Compound & System & Theory & Remark & log10 of net reaction events per site per second at 250 °C, disregarding competing reactions & log10 of net reaction events per site per second at 400 °C, disregarding competing reactions & log10 of net reaction events per site per second at 550 °C, disregarding competing reactions \\
\hline
bare Mo(110) & reaction MoCl5 → MoCl4* + Cl* at a full inhibitor layer of pentanenitrile (bound by BuCN → C5H8N* + ½ H2; 2.6 per nm²), 1.54 nm² cell, gas at 10 Pa & transition-state theory on optB88-vdW//r2SCAN+rVV10 & not checked against measurements; other bonds change too; the product can fall back, so it assumes a further step that takes 1 s; with estimated vibrations & 3.8 & 0.0 & -2.6 \\